Computed values

compound & theory & remark & result \\
\hline
Cr$_{2}$AlC (0001) with a SrNbO$_{3}$ (010) overlayer & r²SCAN+rVV10 & - & work of separation 3.34 J/m²; shortest distance across 1.98 Å; contact potential -2.50 eV \\
LaRh$_{2}$ (110) on Ba$_{2}$ZnBi$_{2}$ (011) & r²SCAN+rVV10 with HSE06 band edges & this method failed a lab check: a barrier's change between two metals on one substrate & electron barrier 0.432 eV; hole barrier -0.400 eV \\
Pnma LaAsTe(100) on P63mc ZnO(10-10) & r²SCAN+rVV10 & - & work of separation 1.15 J/m²; shortest distance across 2.39 Å; interface dipole -2.12 eV \\
SrTl (111) on BaF$_{2}$ (111) & r²SCAN+rVV10 with HSE06 band edges & this method failed a lab check: a barrier's change between two metals on one substrate & electron barrier 2.54 eV; hole barrier 6.29 eV \\